## rhombohedral SnSi6C7 (space group R3, rhombohedral)
GFN1-xTB (tight binding) results
bulk modulus B0: 196 GPa

## tetragonal NbRhCoGa (space group I-4m2, tetragonal), Co(Nb) (q = 0) center, 32-atom cell, from the pure elements
hybrid DFT (HSE06) results
remark: doubtful: it includes the strain energy of another functional's geometry
E_f: 2.47 eV

## rhombohedral La8Rh3Co (space group R-3m, rhombohedral), V(La) (q = 0) center (next to 3 Rh), 24-atom cell, from the pure elements
DFT (PBEsol) results
E_f: 2.10 eV

## rhombohedral In3GaN4 (space group R-3m, rhombohedral)
vdW-DF2 results
calculated smallest direct gap: 0.270 eV

## cubic Ca2AuGa (space group Fm-3m, cubic), (110) facet, 10.2 Å film
DFT (r2SCAN) results
WF: 3.15 eV

## orthorhombic Co4Ni (space group Immm, orthorhombic)
DFT (r2SCAN) results
remark: doubtful: it includes the strain energy of another functional's geometry
heat of formation: -0.01 eV atom⁻¹

## monoclinic InBiS (space group C2/m, monoclinic), two-dimensional crystal, 1 layer
optB88-vdW results
ionisation energy: 5.03 eV

## cubic SmTl3 (space group Pm-3m, cubic), (111) facet, 5.5 Å film
DFT (PBEsol) results
average nearest-neighbour interatomic distance: 3.188 Å
slab thickness between the outermost nuclei: 2.869 Å
shortest interatomic contact: 3.165 Å

## cubic In6Ga2PtO8 (space group Fm-3m, cubic), Pb(Ga) center, 1 in 4
DFT (r2SCAN) results
lattice parameter a: 10.16 Å
doped-site bond distance d_avg, averaged over the 4 nearest neighbours: 2.386 Å
ΔV_atom/V_atom: 3.966 %

## tetragonal K2MgSnTe4 (space group I-42m, tetragonal)
SOGGA results
harmonic mean of the directional hole effective masses: 0.560 mₑ
GH: 12.33 GPa
Hill-averaged Young's modulus: 30.65 GPa
elastic stiffness c11: 33.92 GPa
elastic stiffness c12: 11.83 GPa

## cubic Ta12SnAu3 (space group Fm-3, cubic)
PET-MAD-S 1.6 (machine-learned potential) results
average volume per atom: 17.8 A^3/atom

## tetragonal CaPtZnAl2 (space group I4mm, tetragonal)
SevenNet-l3i5 (machine-learned potential) results
lowest zone-center optical phonon frequency (negative if imaginary): 80.96 1/cm

## tetragonal SrScAs (space group I4/mmm, tetragonal), (100) facet, 8.7 Å film
DFT (r2SCAN) results
WF: 3.08 eV

## cubic RhNiAl2 (space group Fm-3m, cubic), (110) facet, 16.6 Å film
DFT (PBEsol) results
calculated energy band gap: 0.00 eV

## cubic LiTcF6 (space group Fm-3m, cubic), V(Tc) (q = 0) center, 32-atom cell
r2SCAN+rVV10 results
electronic DOS in a window of about ±0.4 eV centered on the Fermi energy: 1.375 states/eV per atom

## tetragonal FeIr4Al3 (space group P4/mmm, tetragonal)
HSE12s results
electronic DOS in a window of about ±0.4 eV centered on the Fermi energy: 0.177 states/eV per atom
spin polarization P close to the Fermi level: 42.37 %
maximum site-projected spin moment: 3.881 Bohr magnetons